## NbMoSe<sub>4</sub>, Vac<sub>Mo</sub><sup>0</sup> defect in a sheet, cell size N<sub>atoms</sub> = 36
rMS-RPBEl results
D(E) averaged from about 0.4 eV below to about 0.4 eV above E<sub>F</sub>: 0.508 states/eV per atom

## BaPd4Bi2 [P42/mnm], neutral Bi vacancy, 28-atom cell
HISS results
D(E) averaged from about 0.4 eV below to about 0.4 eV above E<sub>F</sub>: 0.404 states/eV per atom

## TaCo [P6<sub>3</sub>/mmc], Co<sub>Ta</sub><sup>0</sup> defect (16-fold site), cell size N<sub>atoms</sub> = 36
DFT-PBEsol results
D(E) averaged from about 0.4 eV below to about 0.4 eV above E<sub>F</sub>: 1.138 states/eV per atom

## Np2Se5 [P42/nmc]
optB88-vdW+SOC results
D(E) averaged from about 0.4 eV below to about 0.4 eV above E<sub>F</sub>: 1.468 states/eV per atom
largest single-site spin moment (m<sub>max</sub>): 2.980 Bohr magnetons
largest magnitude of the atomic orbital moment μ<sub>L</sub>: 3.083 Bohr magnetons